DFT results

HISS gives a (110) slab of ZnAl3 (#123) (t_film = 4.0 Å) a calculated band gap E_g of 0.00 eV. r2SCAN gives Ba8Au2AgP (P2/m) an electronic density of states near the Fermi level (within about 0.4 eV) of 0.827 states/eV per atom. r2SCAN predicts that MgPdAg4Au2 (#69) has a volume of 17.0 Å3/atom. r2SCAN predicts that a (11-20) slab of Li2MgZnN2 (#160) (t_film = 6.9 Å) has an E_surf of 1.22 J/m². HLE17 gives Ga substituting for Ir in Nb3Ir (Pm-3n) (1 in 8) an electronic density of states near the Fermi level (within about 0.4 eV) of 0.943 states/eV per atom. r2SCAN predicts that a substitutional selenium impurity at the boron site (SeB) in AlB2-type TaB2 (#191) (on 1 of 16 sublattice sites) has an electronic density of states near the Fermi level (within about 0.4 eV) of 0.342 states/eV per atom. r2SCAN predicts that Rh3GeBi2 (Cmc21) has an electronic density of states near the Fermi level (within about 0.4 eV) of 0.506 states/eV per atom. PBEsol gives Ta2V2Cr7WMo4 (#121) a volume of 13.6 Å3/atom. PBEsol gives Mn3Si4 (I4/mmm) a lowest ω_opt(Γ) (< 0 if imaginary) of 87.26 cm-1. HSE06 gives a (010) slab of SrInSn4 (#71) (t_film = 7.0 Å) a calculated band gap E_g of 0.00 eV. PBEsol predicts that a substitutional silicon impurity at the aluminum site (SiAl) (site 4 of 7) in Ru2Pt5AgAl7 (#8) (on 1 of 21 sublattice sites) (remark: doubtful: the cells may differ in a second way, such as a distortion that only some of them made, so their differences needn't come from the stated change) has an electronic density of states near the Fermi level (within about 0.4 eV) of 0.599 states/eV per atom. r2SCAN+rVV10 gives a neutral vacancy on the selenium sublattice (VSe) in a sheet of PtPdTe3Se (24-atom supercell) an electronic density of states near the Fermi level (within about 0.4 eV) of 0.382 states/eV per atom. LDA gives a neutral vacancy on the tungsten sublattice (VW) (site 3 of 3) in ordered W0.75Mo0.25 (#139) (32-atom cell, W-rich growth conditions) (remark: doubtful: it includes the strain energy of another functional's geometry) a ΔE_f of 4.00 eV. r2SCAN predicts that a neutral vacancy on the carbon sublattice (v(C)) (site 1 of 2) in V5Al2C3 (#166) (40-atom supercell, referenced to the pure elements) has a ΔE_f of 2.70 eV. r2SCAN gives ZrSe (Cmcm) a formation enthalpy of -1.46 eV atom⁻¹. PBEsol+D3 predicts that a (11-20) slab of RbMgSbBr6 (#149) (t_film = 3.5 Å) (remark: doubtful: the cell's symmetry or starting geometry may have kept it from a lower structure) has an electron affinity (EA) of 4.04 eV. M06-HF gives Ba4ZnCdAs2Sb2 (Cm) an absorption edge at α = 10 μm⁻¹ of 5.012 eV, a reflectance at 589 nm of 19.20 %, an index of refraction at 589 nm of 2.560, an extinction coefficient at 589 nm of 0.000, an index of refraction at 193 nm of 3.923 and an extinction coefficient at 193 nm of 1.606. r2SCAN gives a neutral vacancy on the strontium sublattice (VSr) in SrCoGe2 (#166) (32-atom supercell) (remark: doubtful) a total spin moment m_s of the cell of 8.415 Bohr magnetons. LDA predicts that Pb substituting for Si (next to 3 Ge and 1 Sn) in Sn5Ge4Si3 (P3m1) (1 in 9) has a substitution energy of -0.02 eV. LDA gives a Zn atom occupying a B lattice site in LiTCB (P-43m, #215) (1 in every 4 substituted) a calculated largest eigenvalue gap in the neighborhood of the Fermi level of 6.006 eV and a calculated E_LUMO − E_HOMO of 0.000 eV. BEEF-vdW predicts that Rh2In9 (#14) has a calculated band gap E_g of 0.00 eV. PBEsol predicts that a (110) slab of FeCoSb4 (#10) (t_film = 8.4 Å) (remark: doubtful) has an electronic density of states near the Fermi level (within about 0.2 eV) of 0.815 states/eV per atom, a DOS spin polarization near E_F of -2.45 % and a max. atomic spin moment m_s of 1.157 Bohr magnetons. HSE06 gives D019 Fe3Ga a magnetic moment per atom of 2.01 μB per atom. HSE06 predicts that a substitutional chromium impurity at the iron site (CrFe) in NaFeH3 (#194) (on 1 of 6 sublattice sites) has an electronic density of states near the Fermi level (within about 0.4 eV) of 0.090 states/eV per atom, a DOS spin polarization near E_F of 92.41 %, a total spin moment m_s of the cell of 12 Bohr magnetons and a max. atomic spin moment m_s of 3.365 Bohr magnetons.